HfZrO4 (No. 7), substitutional lanthanum on the hafnium site neighboring substitutional aluminum on the hafnium site, modeled as an ordered alloy by HSE06 hybrid DFT (remark: the host may rearrange around Al_Hf–La_Hf(0)) → E_bind (energy cost of separating the pair) for (Al_Hf–La_Hf)^× from Al_Hf^× + La_Hf^× 1.59 eV